Calculated properties

We ran ωB97X-D3(BJ) on gaseous TeI⁺ (triplet, cation of: tellurium monoiodide) and found that its Hirshfeld charge of the tellurium atom is 0.64 e, its Hirshfeld charge of the iodine atom is 0.36 e, its Hirshfeld Nα − Nβ for the Te atom is 1.56 and its Hirshfeld Nα − Nβ for the I atom is 0.44.

When gaseous TeO⁺ (doublet, cation of: tellurium monoxide) is calculated with ωB97X-D3(BJ), the Hirshfeld charge of the tellurium atom is 1.11 e, the Hirshfeld charge of the oxygen atom is -0.12 e, the Hirshfeld Nα − Nβ for the Te atom is 0.69 and the Hirshfeld Nα − Nβ for the O atom is 0.32.

We ran ωB97X-D3(BJ) on gaseous TeH(vinyl)⁻ (doublet, anion of: hydrido(vinyl)tellurium) (remark: the ion is at best metastable) and found that its Hirshfeld charge of the tellurium atom is -0.46 e, its Hirshfeld charge q of the H atom bonded only to the central Te is -0.17 e, its Hirshfeld partial charge on the CH=CH2 group is -0.38 e, its Hirshfeld Nα − Nβ for the Te atom is 0.43, its net Hirshfeld spin population at the lone H ligand of the central Te is 0.27 and its Hirshfeld spin density on the vinyl ligand is 0.31.

We ran ωB97X-D3(BJ) on gaseous Te(NMe2)(OH)⁻ (doublet, anion of: (dimethylamido)(hydroxo)tellurium) and found that its Hirshfeld charge of the tellurium atom is -0.16 e, its partial charge of the N(CH₃)₂ ligand by Hirshfeld partitioning is -0.42 e, its net Hirshfeld charge of the hydroxide ligand is -0.42 e, its Hirshfeld Nα − Nβ for the Te atom is 0.63, its Hirshfeld α − β electron population of the N(CH₃)₂ fragment is 0.23 and its Hirshfeld spin population on the hydroxo ligand is 0.14.

When gaseous TeH(NHMe) (name: hydrido(methylamido)tellurium) is calculated with ωB97X-D3(BJ), the Hirshfeld charge of the tellurium atom is 0.11 e, the Hirshfeld charge q of the H atom bonded only to the central Te is -0.02 e and the Hirshfeld charge on the methylamido ligand is -0.09 e.

When gaseous TeCl3 (name: tellurium trichloride) is calculated with ωB97X-D3(BJ), the Hirshfeld charge of the tellurium atom is 0.51 e, the lowest Cl Hirshfeld atomic charge is -0.22 e, the maximum Cl partial atomic charge (Hirshfeld) is -0.08 e, the Hirshfeld Nα − Nβ for the Te atom is 0.62, the lowest Hirshfeld spin population on a single Cl atom is 0.06 and the highest Cl Hirshfeld spin population is 0.16.

When gaseous TeO2F2⁻ (doublet, anion of: difluorodioxotellurium) is calculated with ωB97X-D3(BJ), the Hirshfeld charge of the tellurium atom is 0.62 e, the q_Hirshfeld per O atom is -0.47 e, the q_Hirshfeld per F atom is -0.34 e, the Hirshfeld Nα − Nβ for the Te atom is 0.34, the unpaired spin population on each oxygen from Hirshfeld analysis is 0.21 and the unpaired spin population on each fluorine from Hirshfeld analysis is 0.11.

When gaseous Te(OH) (name: hydroxotellurium) is calculated with ωB97X-D3(BJ), the Hirshfeld charge of the tellurium atom is 0.12 e, the net Hirshfeld charge of the hydroxide ligand is -0.12 e, the Hirshfeld Nα − Nβ for the Te atom is 0.88 and the Hirshfeld spin population on the hydroxo ligand is 0.12.

When gaseous Te(NMe2)2⁻ (doublet, anion of: bis(dimethylamido)tellurium) is calculated with ωB97X-D3(BJ), the Hirshfeld charge of the tellurium atom is -0.12 e, the Hirshfeld group charge per coordinated dimethylamide is -0.44 e, the Hirshfeld Nα − Nβ for the Te atom is 0.51 and the Hirshfeld spin population summed over the atoms of each NMe2 ligand is 0.24.

We ran ωB97X-D3(BJ) on gaseous Te(vinyl)2⁻ (doublet, anion of: divinyltellurium) (remark: the ion is at best metastable) and found that its Hirshfeld charge of the tellurium atom is -0.25 e, its Hirshfeld charge on each vinyl ligand is -0.37 e, its Hirshfeld Nα − Nβ for the Te atom is 0.39 and its Hirshfeld spin population on each vinyl ligand is 0.31.

When gaseous Te(NCO)2 (name: bis(isocyanato)tellurium) is calculated with ωB97X-D3(BJ), the Hirshfeld charge of the tellurium atom is 0.41 e and the Hirshfeld charge on each isocyanato ligand is -0.20 e.

We ran ωB97X-D3(BJ) on gaseous TeMe(SMe)⁻ (doublet, anion of: (methanethiolato)(methyl)tellurium) and found that its Hirshfeld charge of the tellurium atom is -0.32 e, its methyl ligand Hirshfeld charge q(Me) is -0.17 e, its Hirshfeld charge on the methanethiolato ligand is -0.52 e, its Hirshfeld Nα − Nβ for the Te atom is 0.57, its net Hirshfeld spin population (α − β) on Me is 0.03 and its Hirshfeld spin population on the methanethiolato ligand is 0.40.

When gaseous TeH(SiH3) (name: hydrido(silyl)tellurium) is calculated with ωB97X-D3(BJ), the Hirshfeld charge of the tellurium atom is -0.05 e, the Hirshfeld charge q of the H atom bonded only to the central Te is 0.01 e and the net charge on the silyl ligand from Hirshfeld analysis is 0.03 e.

When gaseous Te(OEt)2⁻ (doublet, anion of: diethoxotellurium) is calculated with ωB97X-D3(BJ), the Hirshfeld charge of the tellurium atom is -0.03 e, the Hirshfeld charge on each ethoxo ligand is -0.48 e, the Hirshfeld Nα − Nβ for the Te atom is 0.77 and the Hirshfeld spin population on each ethoxo ligand is 0.11.

When gaseous Te(CF3)2 (name: bis(trifluoromethyl)tellurium) is calculated with ωB97X-D3(BJ), the Hirshfeld charge of the tellurium atom is 0.16 e and the Hirshfeld charge on each trifluoromethyl ligand is -0.08 e.

When gaseous Te(SH)2⁺ (doublet, cation of: bis(sulfanyl)tellurium) is calculated with ωB97X-D3(BJ), the Hirshfeld charge of the tellurium atom is 0.58 e, the Hirshfeld charge on each SH ligand is 0.21 e, the Hirshfeld Nα − Nβ for the Te atom is 0.64 and the Hirshfeld spin population on each sulfanyl ligand is 0.18.

We ran ωB97X-D3(BJ) on gaseous TeBr3⁺ (singlet, cation of: tellurium tribromide) and found that its Hirshfeld charge of the tellurium atom is 0.67 e and its q_Hirshfeld per Br atom is 0.11 e.

We ran ωB97X-D3(BJ) on gaseous TeMeCl (name: chloro(methyl)tellurium) and found that its Hirshfeld charge of the tellurium atom is 0.17 e, its methyl ligand Hirshfeld charge q(Me) is -0.01 e and its Hirshfeld charge of the chlorine atom is -0.16 e.

We ran ωB97X-D3(BJ) on gaseous TeCl(NHMe)⁻ (doublet, anion of: chloro(methylamido)tellurium) and found that its Hirshfeld charge of the tellurium atom is -0.11 e, its Hirshfeld charge of the chlorine atom is -0.64 e, its Hirshfeld charge on the methylamido ligand is -0.25 e, its Hirshfeld Nα − Nβ for the Te atom is 0.73, its Hirshfeld Nα − Nβ for the Cl atom is 0.07 and its Hirshfeld spin population on the methylamido ligand is 0.20.

We ran ωB97X-D3(BJ) on gaseous TeOBr⁺ (singlet, cation of: bromooxotellurium) and found that its Hirshfeld charge of the tellurium atom is 1.00 e, its Hirshfeld charge of the oxygen atom is -0.19 e and its Hirshfeld charge of the bromine atom is 0.19 e.

We ran ωB97X-D3(BJ) on gaseous TeHBr⁺ (doublet, cation of: bromohydridotellurium) and found that its Hirshfeld charge of the tellurium atom is 0.72 e, its Hirshfeld charge of the hydrogen atom is 0.08 e, its Hirshfeld charge of the bromine atom is 0.19 e, its Hirshfeld Nα − Nβ for the Te atom is 0.79, its Hirshfeld Nα − Nβ for the H atom is 0.01 and its Hirshfeld Nα − Nβ for the Br atom is 0.20.

We ran ωB97X-D3(BJ) on gaseous TeH(OEt)⁻ (doublet, anion of: ethoxohydridotellurium) and found that its Hirshfeld charge of the tellurium atom is -0.38 e, its Hirshfeld charge q of the H atom bonded only to the central Te is -0.04 e, its q_Hirshfeld(OEt) is -0.57 e, its Hirshfeld Nα − Nβ for the Te atom is 0.69, its net Hirshfeld spin population at the lone H ligand of the central Te is 0.01 and its Hirshfeld spin on the OEt group is 0.30.

We ran ωB97X-D3(BJ) on gaseous TeI3⁺ (singlet, cation of: tellurium triiodide) and found that its Hirshfeld charge of the tellurium atom is 0.50 e and its q_Hirshfeld per I atom is 0.17 e.

When gaseous Te(SiH3)2 (name: bis(silyl)tellurium) is calculated with ωB97X-D3(BJ), the Hirshfeld charge of the tellurium atom is -0.08 e and the Hirshfeld charge on each silyl ligand is 0.04 e.